First-principles data

Q: What does WC give for Ba2Pd2Se3S (Pm)?
A: The enthalpy of mixing ΔH_mix from the Cmcm end members BaPdS2 and BaPdSe2 is 4.057 meV atom⁻¹.